Computed values

Within r2SCAN on rescaled PBEsol geometries, cleavage fracture on a (0001) plane decorated with Au_Co substitutional defects in hexagonal cobalt (Co) in P6$_3$/mmc (4.78 Au atoms/nm² (1 per 4 primitive surface cells), charge-neutral supercell, cleaved between atomic layers 1.98 Å apart) (remark: not checked against measurements) is found to have a change in rigid work of separation per Au atom relative to the pure crystal of -0.90 eV, a critical cleavage stress σ$_c$ for rigid separation, estimated at the PBEsol peak-stress opening of 29.3 GPa and a relative change in cohesive strength vs. the pure crystal (estimated at the separation where the PBEsol traction peaks) of -15.6 %.